Computed values

amorphous In-Zn oxide (In:Zn = 5:1), O atom (neighbours In at 2.14 Å (which has 6 O), In at 2.20 Å (5 O), In at 2.21 Å (6 O), In at 2.23 Å (6 O); 3.87 Å from the defect) at interstitial H (charge -1; as H on metal; nearest metals In at 1.9 Å, In at 2.0 Å, In at 2.7 Å, In at 2.9 Å and In at 3.4 Å) / r²SCAN ΔSCF (remark: not checked against measurements; a learned potential made the glass; usually not the lowest form at this charge; includes a lasting rearrangement of the glass; without the cell's charged background, about 0.2 eV higher per unit of positive charge) / core-electron binding energy shift ΔCEBE of O 1s from the O mean in the defect-free film: -0.06 eV
amorphous In-Ga-Zn oxide (In:Ga:Zn = 2:1:1), O atom (neighbours Ga at 2.01 Å (which has 5 O), In at 2.03 Å (4 O), In at 2.27 Å (5 O), In at 2.27 Å (5 O); 2.59 Å from the defect) at an O vacancy (charge 0; the missing O was bonded to 4 In; nearest metals In at 1.7 Å, In at 1.9 Å, In at 2.4 Å, In at 2.7 Å and In at 3.6 Å) / LAK ΔSCF on r²SCAN geometries (remark: not checked against measurements; a learned potential made the glass) / core-electron binding energy shift ΔCEBE of O 1s from the O mean in the defect-free film: 0.44 eV
a-SiO$_{2}$ on a-InGaZnO$_{4}$, O atom (bonded to 2 Ga at 1.84 to 1.85 Å and 1 In at 2.37 Å; 1.9 Å from the defect's centre; 3.8 Å into the amorphous InGaZnO4 from the interface) at a Ga vacancy with added H (charge 0; 2.8 Å into the amorphous InGaZnO4 from the interface) in a stack / PBEsol ΔSCF on HSE06 geometries (remark: atoms' shifts narrowly missed their lab check; one small model of the interface; includes a wider rearrangement of the stack) / ΔE$_{B}$(O 1s) relative to the same atom in the defect-free system: -0.83 eV / ΔE$_{B}$^initial(O 1s) vs. the same atom without the defect: -0.62 eV / final-state contribution to the O 1s core-level shift relative to the same atom without the defect: -0.21 eV
amorphous InGaZnO$_{4}$ cooled from the melt at 270 K/ps, O atom (neighbours Ga at 1.96 Å (which has 5 O), Zn at 2.09 Å (6 O), In at 2.19 Å (6 O), In at 2.23 Å (6 O)), defect-free, quenched sample 7 / r²SCAN ΔSCF (remark: not checked against measurements; a learned potential made the glass) / core-electron binding energy shift ΔCEBE of O 1s from the O mean in the defect-free film: -0.46 eV
amorphous InGaZnO_x (In/Ga/Zn molar ratio 1/3/6), O atom (neighbours Ga at 1.89 Å (which has 4 O), Ga at 1.97 Å (3 O), Zn at 2.15 Å (5 O), Zn at 2.18 Å (4 O); 2.55 Å from the defect) at an O vacancy holding one H (charge -1; as H on metal; the missing O was bonded to 2 Ga and 1 Zn; nearest metals Ga at 1.8 Å, Zn at 2.0 Å, Ga at 2.4 Å, Zn at 2.5 Å and Zn at 3.1 Å) / r²SCAN ΔSCF (remark: not checked against measurements; a learned potential made the glass; it may ionize in a larger cell; metals trap two of the electrons, and in HSE06 such forms are almost never as stable as charge +1; without the cell's charged background, about 0.2 eV higher per unit of positive charge) / core-electron binding energy shift ΔCEBE of O 1s from the O mean in the defect-free film: -0.01 eV
amorphous InGaZnO_x (In/Ga/Zn molar ratio 10/1/1), O atom (of a hydroxyl; neighbours Zn at 2.08 Å (which has 4 O), In at 2.18 Å (5 O), In at 2.35 Å (6 O); H at 0.985 Å; 0.99 Å from the defect) at interstitial H (charge +1; as a hydroxyl; nearest metals In at 2.5 Å, In at 2.7 Å, Zn at 2.7 Å, In at 2.9 Å and In at 3.1 Å) / HSE06 ΔSCF on r²SCAN geometries (remark: a learned potential made the glass; without the cell's charged background, about 0.2 eV higher per unit of positive charge) / core-electron binding energy shift ΔCEBE of O 1s from the O mean in the defect-free film: 1.93 eV
Al$_{2}$O$_{3}$-on-Al$_{0.25}$Ga$_{0.75}$N heterostructure with (0001) substrate orientation, O atom (bonded to 3 Al at 1.82 to 1.91 Å; 5.2 Å from the defect's centre; 1.4 Å into the amorphous Al2O3 from the interface at the N face (000-1) of Al0.25Ga0.75N) at an O vacancy (charge +2; 2.9 Å into the amorphous Al2O3 from the interface at the N face (000-1) of Al0.25Ga0.75N) in a stack / PBEsol ΔSCF on HSE06 geometries (remark: atoms' shifts narrowly missed their lab check; one small model of the interface; the glass has partly ordered; includes a wider rearrangement of the stack; atoms move off their sites) / ΔE$_{B}$(O 1s) relative to the same atom in the defect-free system: 2.72 eV / ΔE$_{B}$^initial(O 1s) vs. the same atom without the defect: 2.74 eV / final-state contribution to the O 1s core-level shift relative to the same atom without the defect: -0.02 eV
adsorbate-free W(110), O atom (bonded to C, and to W of the surface; accepting an H bond from O) of intact adsorbed acetylacetone (enol), coverage 0.88 per nm² / PBEsol ΔSCF on r²SCAN+rVV10 geometries (remark: not checked against measurements) / core-level O 1s binding-energy shift (relative to O bonded to C in gaseous Hacac, after adding the adsorbate-free surface's work function): -1.00 eV
amorphous indium zinc oxide with an atomic In:Zn ratio of 1:1, O atom (neighbours Zn at 2.00 Å (which has 4 O), Zn at 2.03 Å (4 O), Zn at 2.07 Å (4 O), In at 2.21 Å (6 O); 3.42 Å from the defect) at an O vacancy holding one H (charge +1; as H on metal; the missing O was bonded to 1 In and 3 Zn; nearest metals Zn at 1.9 Å, In at 1.9 Å, Zn at 2.1 Å, Zn at 2.6 Å and Zn at 3.3 Å) / HSE06 ΔSCF on r²SCAN geometries (remark: not checked against measurements; a learned potential made the glass; without the cell's charged background, about 0.2 eV higher per unit of positive charge) / core-electron binding energy shift ΔCEBE of O 1s from the O mean in the defect-free film: 0.19 eV
amorphous gallium zinc oxide with an atomic Ga:Zn ratio of 2:1, O atom (neighbours Ga at 1.84 Å (which has 4 O), Ga at 1.84 Å (3 O), Zn at 1.96 Å (4 O); 2.39 Å from the defect) at an O vacancy holding one H (charge -1; as H on metal; the missing O was bonded to 3 Ga; nearest metals Ga at 1.8 Å, Ga at 2.4 Å, Ga at 2.5 Å, Ga at 2.6 Å and Zn at 3.0 Å) / HSE06 ΔSCF on r²SCAN geometries (remark: not checked against measurements; a learned potential made the glass; metals trap two of the electrons, and in HSE06 such forms are almost never as stable as charge +1; without the cell's charged background, about 0.2 eV higher per unit of positive charge) / core-electron binding energy shift ΔCEBE of O 1s from the O mean in the defect-free film: -0.51 eV
cubic C (Fd$\bar{3}$m, No. 227), vacancy–oxygen defect pair (VC–OC), charge +2, atom: O with 3 C at 1.55 to 1.56 Å, part of the defect / HSE06 ΔSCF on r²SCAN geometries (remark: such values missed their lab check) / O 1s binding energy minus that of interstitial oxygen in charge state 0: 4.07 eV
HfO2/SiO2 on Si(001), O atom (bonded to 2 Si at 1.63 to 1.64 Å with an angle of 136°; 2.5 Å from the defect's centre; 0.6 Å into the amorphous SiO2 from the Si/SiO2 interface at the channel's upper face) at interstitial H (charge +1; 1.3 Å into the amorphous SiO2 from the Si/SiO2 interface at the channel's upper face) in a stack / PBEsol ΔSCF on HSE06 geometries (remark: atoms' shifts narrowly missed their lab check; one small model of the interface; not converged with the cell's size) / O 1s binding energy shift with respect to the average peak position within the amorphous SiO$_{2}$ on top of the channel without the defect: -0.55 eV / initial-state part of the O 1s shift (relative to the mean line inside the amorphous SiO2 on the channel's upper face without the defect): 0.25 eV
OH-terminated amorphous SiO$_{2}$ (4.1 OH nm⁻²), O atom (in ClH2OSi; bonded to H and Si; donating an H bond to O) of the adsorbed product of the step O-SiHCl2* + H2O → O-SiHCl(OH)* + HCl (earlier: SiHCl3 binds at O-H and loses Cl as HCl), coverage 0.69 per nm² / HSE06 ΔSCF on r²SCAN+rVV10 geometries (remark: not checked against measurements; one small patch, and a learned potential made the glass; the surface is metastable, as it has a lower form; the product may have lower forms) / O 1s CLS relative to O coordinated to 2 H in an isolated H$_{2}$O molecule: -1.65 eV
hydroxylated m-ZrO$_{2}$($\bar{1}$11) slab with 4.5 bridge-bonded OH per nm² of surface, O atom (in C5HF6O2; bonded to C, and to Zr of the surface; one of 2 alike) of reacted hexafluoroacetylacetone (enol) (split into C5HF6O2 (on Zr) and H (on O)), coverage 0.75 per nm² / HSE06 ΔSCF on r²SCAN+rVV10 geometries (remark: not checked against measurements; other products may be lower; less sure, as electrons probably drifted into a level that the hole pulls down) / core-level O 1s binding-energy shift (relative to O bonded to C in gaseous Hhfac): -1.94 eV
a-ZrO$_{2}$ on a-Al$_{2}$O$_{3}$, O atom (bonded to 3 Al at 1.75 to 1.98 Å; 4.5 Å from the defect's centre; 1.9 Å into the amorphous Al2O3 from the interface) at an O vacancy (charge 0; 0.6 Å into the amorphous ZrO2 from the interface) in a stack / PBEsol ΔSCF on HSE06 geometries (remark: atoms' shifts narrowly missed their lab check; one small model of the interface) / ΔE$_{B}$(O 1s) relative to the same atom in the defect-free system: -0.02 eV / ΔE$_{B}$^initial(O 1s) vs. the same atom without the defect: 0.00 eV / final-state contribution to the O 1s core-level shift relative to the same atom without the defect: -0.02 eV
amorphous InGaZnO_x (In/Ga/Zn molar ratio 5/1/6), O atom (of a hydroxyl; neighbours In at 2.10 Å (which has 4 O), In at 2.26 Å (6 O); H at 0.979 Å; 0.98 Å from the defect) at interstitial H (charge +1; as a hydroxyl; nearest metals Zn at 2.5 Å, Zn at 2.6 Å, In at 2.6 Å, In at 2.6 Å and In at 2.8 Å) / r²SCAN ΔSCF (remark: a learned potential made the glass; without the cell's charged background, about 0.2 eV higher per unit of positive charge) / core-electron binding energy shift ΔCEBE of O 1s from the O mean in the defect-free film: 1.82 eV
SiO2 on Si(001) (model 2), O atom (bonded to 2 Si at 1.59 to 1.77 Å with an angle of 157°; 3.6 Å from the defect's centre; 1.9 Å into the amorphous SiO2 from the interface) at an O dangling bond (backed by one Si) (charge -1; 2.6 Å into the amorphous SiO2 from the interface) in a stack / r²SCAN ΔSCF on HSE06 geometries (remark: atoms' shifts narrowly missed their lab check; one small model of the interface) / core-level shift (CLS) of O 1s from its mean binding energy inside the pristine (defect-free) amorphous SiO$_{2}$: -2.28 eV
adsorbate-free Mo(110), O atom (bonded to C, and to 2 Mo of the surface; one of 2 alike) of intact adsorbed CoCp(CO)2, coverage 0.89 per nm² / PBEsol ΔSCF on r²SCAN+rVV10 geometries (remark: not checked against measurements) / core-level O 1s binding-energy shift (relative to O bonded to C in gaseous CoCp(CO)2, after adding the adsorbate-free surface's work function): -2.88 eV
hydroxylated m-HfO$_{2}$(001) slab with 7.6 bridge-bonded OH per nm² of surface, O atom (in C2H3O2; bonded to C, and to Hf of the surface) of reacted acetic acid (split into C2H3O2 (on Hf) and H (on O)), coverage 0.95 per nm² / PBEsol ΔSCF on r²SCAN+rVV10 geometries (remark: not checked against measurements; other products may be lower) / O 1s binding energy minus that of O bonded to C in gaseous AcOH: -1.43 eV
amorphous InGaZnO_x (In/Ga/Zn molar ratio 2/2/1), O atom (neighbours Zn at 1.86 Å (which has 4 O), Zn at 1.86 Å (5 O), In at 2.07 Å (6 O); 2.75 Å from the defect) at interstitial H (charge -1; as H on metal; nearest metals Zn at 1.6 Å, In at 1.9 Å, In at 3.0 Å, Zn at 3.3 Å and Zn at 3.3 Å) / r²SCAN ΔSCF (remark: not checked against measurements; a learned potential made the glass; usually not the lowest form at this charge; includes a lasting rearrangement of the glass; without the cell's charged background, about 0.2 eV higher per unit of positive charge) / core-electron binding energy shift ΔCEBE of O 1s from the O mean in the defect-free film: -0.85 eV
bixbyite In$_{2}$O$_{3}$, magnesium on the indium site (MgIn), charge -1, on the In site with 6 O at 2.18 Å, atom: O with 3 In at 2.11 to 2.20 Å and 1 Mg at 2.15 Å, 2.1 Å from the defect / HSE06 ΔSCF on r²SCAN geometries (remark: such values missed their lab check) / O 1s core-electron binding energy shift (ΔCEBE) relative to the pristine lattice: -0.72 eV
monoclinic HfO2(010) between TiN(001) electrodes, O atom (bonded to 3 Hf at 2.07 to 2.16 Å; 2.0 Å from the defect's centre; 3.6 Å into the monoclinic HfO2(010) from the electrode's outer plane) at an O vacancy (2.0 Å into the monoclinic HfO2(010) from the electrode's outer plane) in a stack / r²SCAN ΔSCF (remark: atoms' shifts narrowly missed their lab check; one small model of the interface; the stack has a lower, rebuilt form; the shift's zero is unsure by a few tenths of an eV) / ΔBE(O 1s) vs. the defect-free m-HfO$_{2}$(010) mean at 3–5.5 Å from the metal: -0.32 eV
amorphous HfO2 on monolayer WSe2, O atom (bonded to 5 Hf at 2.06 to 2.69 Å; 4.1 Å into the amorphous HfO2 from the interface) in a stack / PBEsol ΔSCF on HSE06+D3(BJ) geometries (remark: atoms' shifts narrowly missed their lab check; one small model of the interface) / O 1s XPS peak shift towards higher binding energy from the average position inside the amorphous HfO$_{2}$: 0.02 eV / initial-state ΔBE(O 1s) vs. mean line in the a-HfO$_{2}$ interior: 0.06 eV / O 1s final-state shift vs. the mean BE inside the a-HfO$_{2}$ layer: -0.04 eV
zircon-type ZrSiO$_{4}$, zirconium monovacancy (VZr), charge -2, atom: O with 1 O at 1.49 Å, 1 Si at 1.71 Å and 1 Zr at 2.38 Å, 2.3 Å from the defect / PBEsol ΔSCF on r²SCAN geometries (remark: such values missed their lab check; less sure, as charge may have moved towards the hole) / O 1s core-electron binding energy shift (ΔCEBE) relative to the pristine lattice: 1.73 eV